Crystal; Symmetry; Case; Functional; Remark; Isotropic ²⁹Si hyperfine coupling a [MHz]; Axial ²⁹Si hyperfine coupling b (A∥ = a + 2b) [MHz]
diamond cubic Si; -; pair made of a substitutional carbon impurity and a substitutional nitrogen impurity, charge 0, spin 1/2, about C3v symmetry, nucleus: Si with 4 Si at 2.35 to 2.38 Å, 3.38 Å from the atom with the most spin, mean of 3 alike; PBEsol on HSE06 geometries; "sensitive to the k-mesh; rough, as it's sensitive to the k-mesh; the isotropic part lacks core polarization"; -15.3; -4.01
4H-SiC; No. 186; tungsten incorporated on the silicon sublattice, 4H polytype, charge +1, spin 1/2, on the quasi-cubic site of Si, about Cs symmetry, nucleus: Si with 4 C at 1.87 to 1.90 Å, 3.14 Å from the atom with the most spin, mean of 2 alike; DD-PBE0 on HSE06 geometries; the isotropic part lacks core polarization; -17.3; -1.36